Simulation summary

cubic In4P3N [P-43m] by LDA (remark: doubtful: it includes the strain energy of another functional's geometry) -> mixing energy relative to InP and InN in the F-43m structure 101.0 meV atom⁻¹
cubic In4PN3 [P-43m] by PBE+D3(BJ) (remark: doubtful: it includes the strain energy of another functional's geometry) -> mixing energy relative to InP and InN in the F-43m structure 119.4 meV atom⁻¹